Calculated properties

LiAgCl$_2$ in I-42d, neutral lithium monovacancy (VLi), supercell of 32 atoms; vdW-DF-cx; total magnetic moment per cell: 0.930 Bohr magnetons; largest atomic spin magnetic moment: 0.102 Bohr magnetons
CaBe2Ge2-type ThCo$_2$P$_2$, arsenic incorporated on the phosphorus sublattice (AsP) (4-fold site), 1/12 substitution; r2SCAN+rVV10 (remark: doubtful: it includes the strain energy of another functional's geometry); substitution energy: 0.84 eV
Hf5S7Se3 in Cm; rVV10; lowest zone-centre optic mode frequency (negative when imaginary): 43.95 cm-1
rocksaline MgMoN$_2$, lutetium incorporated on the molybdenum sublattice (LuMo), 1/8 substitution; PBEsol; lattice constant a: 2.945 Å; c lattice constant: 10.47 Å; average distance from the impurity site to the 6 nearest atoms: 2.205 Å; per-atom volume change ΔV/V$_0$: 2.821 %
TiTa2Ge6 in C222; PBEsol; mean atomic volume: 15.7 Å³ per atom
RhPoAt in C2/m; rVV10; lowest zone-centre optic mode frequency (negative when imaginary): 50.45 cm-1
ZrNi$_2$Si$_3$ in C2/m, antimony incorporated on the silicon sublattice (SbSi) (5-fold site), 1/24 substitution; r2SCAN+SOC; substitution energy: 1.36 eV
Y2ScAlO6 in R-3; r2SCAN; mean atomic volume: 11.3 Å³ per atom
MoZr$_2$N$_3$ in P2$_1$/m; MACE-MPA-0 (machine-learned potential); modulus of rigidity (Hill average): 104.1 GPa; modulus of elasticity (Hill average): 275.7 GPa; highest Gamma-point phonon wavenumber of the calculated cell: 526.0 cm-1; polycrystalline Poisson's ratio ν (Hill average): 0.324; polycrystalline longitudinal sound velocity: 7.260 km/s; shear sound speed (polycrystalline): 3.708 km/s
Y$_3$SeS$_2$ in P-3m1; r2SCAN; DOS within ~0.4 eV of E$_F$: 0.468 states/eV per atom
Cu$_2$HgSiS$_4$ in I-42m, (100) face, 13.5-Å-thick slab; HSEsol+SOC (remark: doubtful: the gap is so narrow that the bands may be crossed or inverted); computed energy gap: 0.12 eV
Sn$_3$Ge$_4$ in C2/m; TM (remark: doubtful: it includes the strain energy of another functional's geometry); ΔE$_f$: 0.04 eV atom⁻¹